Calculated properties

crystal & symmetry & method & mixing energy relative to ZnSiN$_2$ and MgSiN$_2$ in the R3m structure [meV/atom] \\
\hline
MgZn2Si3N6 & Cm & r²SCAN+rVV10 & -7.585 \\